rutile (titanium dioxide), Mg_{Ti}-V_{O} complex, charge -1, spin 1/2, about C1 symmetry, nucleus: Ti with 6 O at 1.92 to 2.00 Å, 3.58 Å from the atom with the most spin, mean of 2 alike
functional: DD-PBE0 on HSE06 geometries
remark: hardly checked against measurements for such a metal; much of the isotropic part may be the PAW potential's error; the orbital term is left out, and may be large
isotropic ⁴⁷Ti hyperfine coupling a: -1.92 MHz

tetragonal strontium titanate in I4/mcm, Ir_{Ti}, charge 0, spin 1/2, about C1 symmetry, nucleus: Ti with 6 O at 1.88 to 2.03 Å, 3.91 Å from the atom with the most spin, mean of 2 alike
functional: r2SCAN on HSE06 geometries
remark: hardly checked against measurements for such a metal; some of the distortion may be the host's own; in a test radical the isotropic part was over 25% off the all-electron value
isotropic ⁴⁷Ti hyperfine coupling a: 0.96 MHz
axial ⁴⁷Ti hyperfine coupling b (A∥ = a + 2b): 0.14 MHz